First-principles data

1. TiN(100) (clean surface), reaction [C6H6N]* + MoO2Br2 → Br* + [C6H6N]MoO2Br at a full inhibitor layer of aniline (bound by aniline → C6H6N* + ½ H2; 4.5 per nm²), 1.78 nm² cell: rev-vdW-DF2//r2SCAN+rVV10 (remark: not checked against measurements; in the adsorbed product the ligand only bridges to the surface; other bonds change too) reaction energy (from the separated reactants to the adsorbed products) 0.79 eV
2. SiClI3 adsorbate on the Co/Si-terminated CoSi(100) facet: RPBE//rev-vdW-DF2 (remark: the same calculation in rev-vdW-DF2 missed its lab check; an adsorbate has partly split) adsorption energy (negative if bound) -1.25 eV, formation energy (against HCl(g), SiH4(g), HI(g) and H2(g)) -3.65 eV
3. gaseous CrO(OH), name: hydroxooxochromium: r2SCAN-D4//ωB97X-D3(BJ) (remark: not checked against measurements; the double hybrid and the other functionals disagree) vertical ionization energy 8.80 eV, anion vertical detachment energy 1.49 eV
4. amorphous InGaZnO4, Ga atom (bonded to 4 O at 1.84 to 1.86 Å), defect-free, quenched sample 3: LAK on r2SCAN geometries (remark: such values missed their lab check; a learned potential made the glass; the sign means little, as η is near 1) quadrupole coupling C_Q of ⁷¹Ga 10.9 MHz
5. reaction [RuCl2(CO)3]2(g) + 8 SiHCl3(g) → Ru2Si3(s) + 5 SiCl4(g) + 6 CO(g) + 8 HCl(g): optB88-vdW//rev-vdW-DF2 (remark: this method missed its lab check, putting depositions too far uphill) electronic reaction energy 7.10 eV, reaction free energy with each gas at 1 bar (200 °C) 0.40 eV, reaction free energy with each gas at 1 bar (300 °C) -0.88 eV, reaction free energy with each gas at 1 bar (400 °C) -2.15 eV
6. the reactant complex of the gas-phase abstraction InCl3 + CH3 → InCl2 + CH3Cl, doublet: ωB97X-D3(BJ) In-Cl distance (bond that the reaction breaks) 2.30 Å, In-Cl Mayer bond order (bond that the reaction breaks) 1.01, C-Cl distance (bond that the reaction forms) 3.59 Å, C-Cl Mayer bond order (bond that the reaction forms) 0.00
7. gaseous WF5(hmds), hmds: bis(trimethylsilyl)amido: PBE0-D3(BJ) dipole moment 6.16 D, HOMO energy -8.31 eV, computed HOMO-LUMO gap 4.91 eV, zero-point energy 636.5 kJ/mol, standard entropy at 298 K 651 J/(mol K), harmonic wavenumber of the strongest infrared band 920 cm-1
8. model native oxide of W: a-WO3, 4.1 OH nm⁻², reaction O-H* + SiMe3(NMe2) → O-SiMe3* + HNMe2 (SiMe3(NMe2) = (dimethylamino)trimethylsilane), 1.46 nm² cell, gas at 10 Pa: transition-state theory on HSE06-D3(BJ)//r2SCAN+rVV10 (remark: r2SCAN+rVV10 missed its lab check on sticking probabilities; a higher saddle may lie on the way; a lower path may exist; no saddle was found; one patch of a glass that a learned potential made; with estimated vibrations) log10 of the net rate per site in s⁻¹, ignoring competing reactions (150 °C) 4.4, log10 of the net rate per site in s⁻¹, ignoring competing reactions (250 °C) 4.3, log10 of the net rate per site in s⁻¹, ignoring competing reactions (350 °C) 4.2, log10 of the net rate per site in s⁻¹, ignoring competing reactions (450 °C) 3.8
9. α-quartz silicon(IV) oxide (#154), fluorine dopant on an oxygen site paired with a magnesium dopant on a silicon site (F_O–Mg_Si), charge 0, spin 1/2, about C1 symmetry, nucleus: O with 2 Si at 1.60 to 1.62 Å, 2.56 Å from the atom with the most spin: DFT-HSE06 (remark: HSE06, which gave the structure, may spread the hole too far) isotropic ¹⁷O hyperfine coupling a -7.30 MHz, axial ¹⁷O hyperfine coupling b (A∥ = a + 2b) -7.27 MHz, quadrupole coupling eQVzz/h of ¹⁷O -5.02 MHz, field-gradient asymmetry η 0.19, net spin on the atom (in its Voronoi cell) 0.037 electrons, net s spin on the atom (in its PAW sphere) 0.001 electrons
10. polar Pca2₁ phase of ZrO2 with 6.25 cat.% Ti, (001) film at +2% biaxial strain, one quasi-random Zr30Ti2O64 cell, uniform polarization reversal with oxygen crossing the cation planes, through Pbcm: DFT-PBEsol (remark: the same calculation in r2SCAN+rVV10 missed its lab check; real films switch at far lower fields) intrinsic coercive field from the path's steepest slope (forward) 13.6 MV/cm, intrinsic coercive field from the path's steepest slope (backward) 13.6 MV/cm
11. InAs (F-43m) at 6.25% Sc occupancy of the In site (1.1×10²¹ Sc atoms per cm³), periodic array of neutral dopants, at the undoped r2SCAN+rVV10 lattice, no spin-orbit coupling: HSE06 on r2SCAN geometries (remark: not checked against measurements) dopant scattering potential for electrons (rms matrix element times cell volume, between states 1.03 Å⁻¹ apart and 1.19 eV from the band edge) 96 eV Å³
12. the reaction Mo(NH3)(CO)5* → Mo(NH3)(CO)4* + CO* on Mo/N-terminated β-Mo2N(001): r2SCAN+rVV10//rev-vdW-DF2 (remark: the same calculation in rev-vdW-DF2 missed its lab check; an earlier saddle may be higher; the saddle is mainly another motion than the bond's breaking) activation barrier from the adsorbed reactant 0.57 eV